Cl4 F1 Tc1 in P1̄
functional: r2SCAN+rVV10
mean Tc Bader volume: 11.2 Å^3
mean Cl Bader volume: 28.5 Å^3
mean F Bader volume: 13.0 Å^3

caesium hexafluorobismuthate (CsBiF₆) in R3̄
functional: r2SCAN meta-GGA
mean Cs Bader volume: 35.4 Å^3
mean Bi Bader volume: 11.6 Å^3
mean F Bader volume: 17.2 Å^3